{"formula": "W(110), with half a layer of O in threefold hollows (2×1)", "case": "HfCl4 adsorbed on a full inhibitor layer of (dimethylamino)trimethylsilane (bound by SiMe3(NMe2) → SiC3H9* + C2H6N*; 1.2 per nm²), less one molecule per cell,, 1.70 nm² cell, gas at 10 Pa", "xc": "transition-state theory on rev-vdW-DF2//r2SCAN+rVV10", "remark": "not checked against measurements; with estimated vibrations", "log10 of the equilibrium fractional coverage by the intact molecule, ignoring reactions (250 °C)": 0.0}
{"formula": "Si(100)-(2×1):Cl with one Cl per dimer atom", "case": "bis(ethylbenzene)molybdenum adsorbed, A = 1.18 nm², P = 10 Pa", "xc": "transition-state theory on rev-vdW-DF2//r2SCAN+rVV10", "remark": "not checked against measurements; a structure isn't fully relaxed; an electron probably moves on adsorption", "log10 of the equilibrium fractional coverage by the intact molecule, ignoring reactions (250 °C)": -5.1}
{"formula": "a-HfO₂ with a surface OH coverage of 6.7 per nm²", "case": "HfCl4 adsorbed on a full inhibitor layer of 1,2-ethanedithiol (bound by ethanedithiol + OH* → C2H5S2* + H2O; 3.3 per nm²), less one molecule per cell,, A = 1.19 nm², P = 10 Pa", "xc": "transition-state theory on HSE06-D3(BJ)//r2SCAN+rVV10", "remark": "not checked against measurements; one patch of a glass that a learned potential made; with estimated vibrations", "log10 of the equilibrium fractional coverage by the intact molecule, ignoring reactions (250 °C)": 0.0}
{"formula": "SiOCH, modeled as methylated amorphous SiO₂ with 2.8 Si-CH₃ and 1.4 OH per nm²", "case": "bis(hexafluoroacetylacetonato)copper adsorbed on a full inhibitor layer of (dimethylamino)trimethylsilane (bound by SiMe3(NMe2) + H* → SiC3H9* + C2H7N; 0.7 per nm²), A = 1.45 nm², P = 10 Pa", "xc": "transition-state theory on ωB97M-V//r2SCAN+rVV10", "remark": "not checked against measurements; crowded by its periodic images; one patch of a glass that a learned potential made; the slab may have a lower form; with estimated vibrations", "log10 of the equilibrium fractional coverage by the intact molecule, ignoring reactions (250 °C)": -5.1}
{"formula": "bare TiN(100) surface", "case": "tricarbonyl(cycloheptatriene)molybdenum adsorbed on a full inhibitor layer of acetylacetone (enol) (bound by Hacac → C5H7O2* + ½ H2; 3.4 per nm²), A = 1.78 nm², P = 10 Pa", "xc": "transition-state theory on rev-vdW-DF2//r2SCAN+rVV10", "remark": "not checked against measurements; its electronic state is in doubt; with estimated vibrations", "log10 of the equilibrium fractional coverage by the intact molecule, ignoring reactions (250 °C)": -9.9}
{"formula": "clean C54-TiSi₂(001)", "case": "H2O adsorbed on a full inhibitor layer of bis(dimethylamino)dimethylsilane (bound by SiMe2(NMe2)2 → SiC4H12N* + C2H6N*; 1.3 per nm²), A = 1.57 nm², P = 10 Pa", "xc": "transition-state theory on r2SCAN+rVV10", "remark": "this method missed its lab check on layers' densities and losses; the slab has a lower form", "log10 of the equilibrium fractional coverage by the intact molecule, ignoring reactions (250 °C)": -4.4}
{"formula": "clean Cu(111) surface", "case": "tetrakis(dimethylamido)hafnium adsorbed on a full inhibitor layer of octylphosphonic acid (bound by OctPO3H2 → PC8H18O3* + ½ H2; 5.4 per nm²), A = 1.48 nm², P = 10 Pa", "xc": "transition-state theory on r2SCAN+rVV10", "remark": "not checked against measurements; with estimated vibrations", "log10 of the equilibrium fractional coverage by the intact molecule, ignoring reactions (250 °C)": -10.8}
{"formula": "clean Mo(110) surface", "case": "MoO2Cl2 adsorbed on a full inhibitor layer of pinacolborane (bound by HBpin → BC6H12O2* + ½ H2; 2.6 per nm²), A = 1.54 nm², P = 10 Pa", "xc": "transition-state theory on optB88-vdW//r2SCAN+rVV10", "remark": "not checked against measurements; its electronic state is in doubt; the adsorbed precursor is ionized, so this holds only at about one per cell; with estimated vibrations", "log10 of the equilibrium fractional coverage by the intact molecule, ignoring reactions (400 °C)": -5.0}
{"formula": "0.25 ML O(hcp)/Ru(0001) in the (2×2) phase", "case": "MoCl5 adsorbed on a full inhibitor layer of (dimethylamino)trimethylsilane (bound by SiMe3(NMe2) → SiC3H9* + C2H6N*; 1.1 per nm²), A = 1.76 nm², P = 10 Pa", "xc": "transition-state theory on optB88-vdW//r2SCAN+rVV10", "remark": "not checked against measurements; the inhibitors move aside, over an unknown barrier; with estimated vibrations", "log10 of the equilibrium fractional coverage by the intact molecule, ignoring reactions (400 °C)": 0.0}
{"formula": "amorphous Al₂O₃ with 7.2 OH per nm², carrying the product of O-H* + MoOF₄ → O-MoOF₃* + HF", "case": "H2 adsorbed, A = 1.11 nm², P = 10 Pa", "xc": "transition-state theory on optB88-vdW//r2SCAN+rVV10", "remark": "not checked against measurements; one patch of a glass that a learned potential made; the slab has a lower form", "log10 of the equilibrium fractional coverage by the intact molecule, ignoring reactions (250 °C)": -7.9}